Computed values

formula	system	functional	remark	result
(101) face of low cristobalite (SiO2), initially with 4.9 surface F atoms/nm², following HF uptake of 3.7 molecules/nm²	1.63 nm² slab cell	r²SCAN+rVV10	a rebuilt layer, which a real surface needn't reach	mean QTAIM (Bader) atomic charge of added H bonded to 1 O 0.65 e; r(H-O), average bond length for added H atoms bonded to 1 O 0.969 Å
fluorinated monoclinic HfO2 (001) slab, 7.6 bridging F per nm², 0.9 O per nm² replaced by 2 F each	1.05 nm² slab cell	r²SCAN+rVV10	a rebuilt layer, which a real surface needn't reach; the starting surface has a lower form	mean QTAIM (Bader) atomic charge of added F bonded to 1 Hf -0.69 e; r(F-Hf), average bond length for added F atoms bonded to 1 Hf 1.900 Å